Calculated properties

the exchange reaction HfF<sub>4</sub>(g) + BCl<sub>3</sub>(g) → HfClF<sub>3</sub>(g) + BCl<sub>2</sub>F(g) was studied in transition-state theory with Eckart tunneling on ωB97M-V//ωB97X-D3(BJ) (remark: not checked against measurements; overstated, as the saddle lies below the reactants), where its log₁₀ of the second-order rate constant (cm³ molecule⁻¹ s⁻¹) in the infinite-pressure limit at 100 °C equals -11.9, its log₁₀ of the second-order rate constant (cm³ molecule⁻¹ s⁻¹) in the infinite-pressure limit at 200 °C equals -12.2, its log₁₀ of the second-order rate constant (cm³ molecule⁻¹ s⁻¹) in the infinite-pressure limit at 300 °C equals -12.4 and its log₁₀ of the second-order rate constant (cm³ molecule⁻¹ s⁻¹) in the infinite-pressure limit at 400 °C equals -12.6.
gas-phase silyl group transfer between IrCl(CO)<sub>3</sub> and SiH<sub>2</sub>Cl<sub>2</sub> producing Ir(SiHCl<sub>2</sub>)(CO)<sub>3</sub> and HCl was studied in transition-state theory with Eckart tunneling on PW6B95-D3(BJ)//ωB97X-D3(BJ) (remark: not checked against measurements), where its log₁₀ of the second-order rate constant (cm³ molecule⁻¹ s⁻¹) in the infinite-pressure limit at 100 °C equals -22.7, its log₁₀ of the second-order rate constant (cm³ molecule⁻¹ s⁻¹) in the infinite-pressure limit at 200 °C equals -21.0, its log₁₀ of the second-order rate constant (cm³ molecule⁻¹ s⁻¹) in the infinite-pressure limit at 300 °C equals -19.9 and its log₁₀ of the second-order rate constant (cm³ molecule⁻¹ s⁻¹) in the infinite-pressure limit at 400 °C equals -19.1.
Within transition-state theory with Eckart tunneling on ωB97M-V//ωB97X-D3(BJ), the gas-phase ligand exchange Mo(CH2CHCH2)Cp(CO)2 + TiCl4 → MoCpCl(CO)2 + Ti(CH2CHCH2)Cl3 (remark: not checked against measurements) is found to have a log₁₀ of the second-order rate constant (cm³ molecule⁻¹ s⁻¹) in the infinite-pressure limit at 100 °C of -34.0, a log₁₀ of the second-order rate constant (cm³ molecule⁻¹ s⁻¹) in the infinite-pressure limit at 200 °C of -30.1, a log₁₀ of the second-order rate constant (cm³ molecule⁻¹ s⁻¹) in the infinite-pressure limit at 300 °C of -27.5 and a log₁₀ of the second-order rate constant (cm³ molecule⁻¹ s⁻¹) in the infinite-pressure limit at 400 °C of -25.7.
the gas-phase ligand exchange RhH(CO)4 + In(CH3)3 → Rh(CH3)(CO)4 + InH(CH3)2 was studied in transition-state theory with Eckart tunneling on ωB97M-V//ωB97X-D3(BJ) (remark: not checked against measurements; a far lower saddle may exist), where its log₁₀ of the second-order rate constant (cm³ molecule⁻¹ s⁻¹) in the infinite-pressure limit at 100 °C equals -39.5, its log₁₀ of the second-order rate constant (cm³ molecule⁻¹ s⁻¹) in the infinite-pressure limit at 200 °C equals -34.5, its log₁₀ of the second-order rate constant (cm³ molecule⁻¹ s⁻¹) in the infinite-pressure limit at 300 °C equals -31.1 and its log₁₀ of the second-order rate constant (cm³ molecule⁻¹ s⁻¹) in the infinite-pressure limit at 400 °C equals -28.7.
the gas-phase conversion of InCl<sub>3</sub> to InBrCl<sub>2</sub> via protonolysis by HBr with release of HCl was studied in transition-state theory with Eckart tunneling on CCSD(T)//ωB97X-D3(BJ) (remark: the same calculation in ωB97M-V missed its lab check on rates; overstated, as the saddle lies below the reactants; its basis overbinds saddles with such heavy atoms, so the barrier is probably too low), where its log₁₀ of the second-order rate constant (cm³ molecule⁻¹ s⁻¹) in the infinite-pressure limit at 100 °C equals -10.9, its log₁₀ of the second-order rate constant (cm³ molecule⁻¹ s⁻¹) in the infinite-pressure limit at 200 °C equals -11.3, its log₁₀ of the second-order rate constant (cm³ molecule⁻¹ s⁻¹) in the infinite-pressure limit at 300 °C equals -11.6 and its log₁₀ of the second-order rate constant (cm³ molecule⁻¹ s⁻¹) in the infinite-pressure limit at 400 °C equals -11.7.
the gas-phase abstraction Ru(dmbd)(CO)3 + O → Ru(CH3C(CH2)C(CH2)CH2)(CO)3 + OH (dmbd: 2,3-dimethylbutadiene) was studied in transition-state theory with Eckart tunneling on PW6B95-D3(BJ)//ωB97X-D3(BJ) (remark: not checked against measurements; in ωB97M-V at 300 °C it's limited by collisions, so only an upper bound; overstated, as the saddle lies below the reactants; the pair may be trapped as a complex), where its log₁₀ of the second-order rate constant (cm³ molecule⁻¹ s⁻¹) in the infinite-pressure limit at 100 °C equals -9.2, its log₁₀ of the second-order rate constant (cm³ molecule⁻¹ s⁻¹) in the infinite-pressure limit at 200 °C equals -9.2, its log₁₀ of the second-order rate constant (cm³ molecule⁻¹ s⁻¹) in the infinite-pressure limit at 300 °C equals -9.2 and its log₁₀ of the second-order rate constant (cm³ molecule⁻¹ s⁻¹) in the infinite-pressure limit at 400 °C equals -9.1.
Within transition-state theory with Eckart tunneling on ωB97M-V//ωB97X-D3(BJ), the gas-phase conversion of WCl<sub>4</sub>F to WCl<sub>3</sub>F<sub>2</sub> via protonolysis by HF with release of HCl (remark: this method missed its lab check on rates; strong spin-orbit coupling is left out) is found to have a log₁₀ of the second-order rate constant (cm³ molecule⁻¹ s⁻¹) in the infinite-pressure limit at 100 °C of -13.2, a log₁₀ of the second-order rate constant (cm³ molecule⁻¹ s⁻¹) in the infinite-pressure limit at 200 °C of -13.2, a log₁₀ of the second-order rate constant (cm³ molecule⁻¹ s⁻¹) in the infinite-pressure limit at 300 °C of -13.1 and a log₁₀ of the second-order rate constant (cm³ molecule⁻¹ s⁻¹) in the infinite-pressure limit at 400 °C of -13.0.
the exchange reaction MoOCl<sub>3</sub>(g) + SiH<sub>2</sub>Cl<sub>2</sub>(g) → MoH(O)Cl<sub>2</sub>(g) + SiHCl<sub>3</sub>(g) was studied in transition-state theory with Eckart tunneling on PW6B95-D3(BJ)//ωB97X-D3(BJ) (remark: not checked against measurements), where its log₁₀ of the second-order rate constant (cm³ molecule⁻¹ s⁻¹) in the infinite-pressure limit at 100 °C equals -22.2, its log₁₀ of the second-order rate constant (cm³ molecule⁻¹ s⁻¹) in the infinite-pressure limit at 200 °C equals -20.9, its log₁₀ of the second-order rate constant (cm³ molecule⁻¹ s⁻¹) in the infinite-pressure limit at 300 °C equals -20.0 and its log₁₀ of the second-order rate constant (cm³ molecule⁻¹ s⁻¹) in the infinite-pressure limit at 400 °C equals -19.3.
Within transition-state theory with Eckart tunneling on r2SCAN-D4//ωB97X-D3(BJ), the gas-phase conversion of Mo(CH<sub>3</sub>O)<sub>2</sub>F<sub>4</sub> to Mo(CH<sub>3</sub>O)<sub>3</sub>F<sub>3</sub> via protonolysis by CH<sub>3</sub>OH with release of HF (remark: the same calculation in ωB97M-V missed its lab check on rates) is found to have a log₁₀ of the second-order rate constant (cm³ molecule⁻¹ s⁻¹) in the infinite-pressure limit at 100 °C of -19.7, a log₁₀ of the second-order rate constant (cm³ molecule⁻¹ s⁻¹) in the infinite-pressure limit at 200 °C of -18.7, a log₁₀ of the second-order rate constant (cm³ molecule⁻¹ s⁻¹) in the infinite-pressure limit at 300 °C of -18.1 and a log₁₀ of the second-order rate constant (cm³ molecule⁻¹ s⁻¹) in the infinite-pressure limit at 400 °C of -17.6.
Within transition-state theory with Eckart tunneling on PW6B95-D3(BJ)//ωB97X-D3(BJ), the gas-phase reaction MoCp2 + C6H5OH → MoH(OC6H5)Cp2 (second reactant: a molecular model of a phenolic hydroxyl; surface modeled: an oxidised carbon mask, or a resist) (remark: not checked against measurements; needs a change of spin, so may be far slower; another path, which needs no crossing of spins, may set the rate) is found to have a log10 k (k in cm³ molecule⁻¹ s⁻¹, 100 °C, singlet path, high-pressure limit) of -20.2, a log10 k (k in cm³ molecule⁻¹ s⁻¹, 200 °C, singlet path, high-pressure limit) of -19.4, a log10 k (k in cm³ molecule⁻¹ s⁻¹, 300 °C, singlet path, high-pressure limit) of -18.9 and a log10 k (k in cm³ molecule⁻¹ s⁻¹, 400 °C, singlet path, high-pressure limit) of -18.4.
Within transition-state theory with Eckart tunneling on r2SCAN-D4//ωB97X-D3(BJ), the ligand redistribution IrCl3(g) + SiH(CH3)3(g) → IrHCl2(g) + SiCl(CH3)3(g) (remark: not checked against measurements; in ωB97M-V at 300 °C it's limited by collisions, so only an upper bound; overstated, as the saddle lies below the reactants; strong spin-orbit coupling is left out) is found to have a log₁₀ of the second-order rate constant (cm³ molecule⁻¹ s⁻¹) in the infinite-pressure limit at 100 °C of -9.5, a log₁₀ of the second-order rate constant (cm³ molecule⁻¹ s⁻¹) in the infinite-pressure limit at 200 °C of -9.5, a log₁₀ of the second-order rate constant (cm³ molecule⁻¹ s⁻¹) in the infinite-pressure limit at 300 °C of -9.5 and a log₁₀ of the second-order rate constant (cm³ molecule⁻¹ s⁻¹) in the infinite-pressure limit at 400 °C of -9.4.
Within transition-state theory with Eckart tunneling on ωB97M-V//ωB97X-D3(BJ), the gas-phase abstraction MoO2(acac)2 + CH3 → MoO2(CH3C(O)CHC(CH2)O)(acac) + CH4 (acac: acetylacetonate) (remark: not checked against measurements) is found to have a log₁₀ of the second-order rate constant (cm³ molecule⁻¹ s⁻¹) in the infinite-pressure limit at 100 °C of -18.0, a log₁₀ of the second-order rate constant (cm³ molecule⁻¹ s⁻¹) in the infinite-pressure limit at 200 °C of -17.2, a log₁₀ of the second-order rate constant (cm³ molecule⁻¹ s⁻¹) in the infinite-pressure limit at 300 °C of -16.5 and a log₁₀ of the second-order rate constant (cm³ molecule⁻¹ s⁻¹) in the infinite-pressure limit at 400 °C of -16.1.